DFT results

| formula | symmetry | case | method | remark | magnetic moment per atom [μB/atom] |
|---|---|---|---|---|---|
| CuSrBaO₃ | Pmmn, #59 | (100) surface plane, film thickness 3.7 Å | PBE | doubtful | 0.04 |
| D019 WCo3 | P63/mmc | - | PBEsol | - | 0.19 |